With r2SCAN meta-GGA, we obtain for a neutral Se vacancy in Cu2GeTe2Se (Cc) a ΔM_tot per vacancy of 0.00 Bohr magnetons.
Calculations on the neutral Va_In defect in InSn2Br5 (I4/mcm, tetragonal) with r2SCAN meta-GGA yield a ΔM_tot per vacancy of 0.00 Bohr magnetons.
With r2SCAN meta-GGA, we obtain for the neutral Va_Zr defect in Ca2Zr3O8 (C2/m, monoclinic) a ΔM_tot per vacancy of 0.00 Bohr magnetons.
Calculations on a neutral Zn vacancy in Zn4Te3Se (P-43m) with r²SCAN+rVV10 yield a ΔM_tot per vacancy of 0.58 Bohr magnetons.